First-principles data

triclinic Au4SbTl2 (P-1) by DFT (r2SCAN) => formation energy -0.07 eV per atom
tetragonal BeCu2S4Si (I-42m) by DFT (r2SCAN) => formation energy -0.70 eV per atom
LaMg4Ag2 (P42/mnm) by DFT (r2SCAN) => formation energy -0.22 eV per atom
monoclinic CaO3Te (P2_1) by r²SCAN+rVV10 => formation energy -2.16 eV per atom; vs lab value: CaO3Te (phase not stated): formation enthalpy -1123 kJ/mol
hexagonal H3LaO3 by DFT (r2SCAN) => formation energy -2.09 eV per atom; vs lab value: formation enthalpy -1415.5 kJ/mol, or -2.0958 eV/atom
orthorhombic AlAsSeZn (Pmm2) by DFT (r2SCAN) => formation energy -0.70 eV per atom
Nb6GeC3 (P21/m) by DFT (r2SCAN) => formation energy -0.50 eV per atom
orthorhombic ordered InAs0.75P0.25 (Pmm2) by r²SCAN+rVV10 => formation energy -0.36 eV per atom
rhombohedral ordered SnTe0.8S0.2 (R3m) by HSE06+D3 => formation energy -0.33 eV per atom
orthorhombic B6InLa4Ni2 (Cmmm) by DFT (r2SCAN) => formation energy -0.25 eV per atom
tetragonal CoGa5Nd (P4/mmm) by DFT (r2SCAN) => formation energy -0.43 eV per atom
hexagonal Sc3Si3Zr2 (P6_3/mcm) by DFT (r2SCAN) => formation energy -0.79 eV per atom
monoclinic In2OTi6 (C2/m) by DFT (r2SCAN) => formation energy -0.84 eV per atom
tetragonal InNbPd6 (P4/mmm) by DFT (r2SCAN) => formation energy -0.50 eV per atom
rhombohedral CLu2 (R-3m) by DFT (r2SCAN) => formation energy -0.48 eV per atom
rhombohedral CI2Lu2 (R-3m) by r²SCAN+D4 => formation energy -1.17 eV per atom
monoclinic Cu2HfTe3 (C2/m) by DFT (r2SCAN) => formation energy -0.56 eV per atom
ferroelectric orthorhombic O2Zr by DFT (r2SCAN) => formation energy -3.73 eV per atom; vs lab value: O2Zr (baddeleyite, P21/c): formation enthalpy -1100.6 kJ/mol
tetragonal Bi2MgSn (I-42d) by r²SCAN+rVV10 => formation energy -0.03 eV per atom
monoclinic Ir2RhTe6 (C2/m) by optB86b-vdW => formation energy -0.31 eV per atom
Ti3SiO8 (P-43m) by DFT (r2SCAN) => formation energy -3.08 eV per atom
monoclinic O6Sr2WZn (P2_1/c) by DFT (r2SCAN) => formation energy -2.71 eV per atom
tetragonal As4Dy5S (I4/m) by DFT (r2SCAN) => formation energy -1.95 eV per atom
monoclinic S3Sb2 (P2_1/c) by r²SCAN+rVV10 => formation energy -0.29 eV per atom; vs lab value: S3Sb2 (Pnma): formation enthalpy -141.8 kJ/mol (298 K)